Simulation summary

Na2S6Sn2Zn [Fdd2, no. 43], after r2SCAN+rVV10 structural relaxation; hybrid DFT (HSE06); calculated energy gap 2.84 eV; vs experiment: band gap 2.71 eV (orthorhombic)
laurite (ruthenium(IV) sulfide), at the r²SCAN equilibrium geometry; an optimally tuned hybrid with spin-orbit coupling; calculated E_g (direct) 1.38 eV; vs experiment: smallest direct gap 1.85 eV
empressite (AgTe); DFT (r2SCAN); formation enthalpy -0.07 eV per atom
MnO4V2 [Fd-3m, no. 227]; vdW-DF3-opt2; isotropic shear modulus 42.3 GPa; isotropic Young's modulus 117 GPa; polycrystalline Poisson's ratio ν 0.387; C11 229 GPa; C12 146 GPa; C13 146 GPa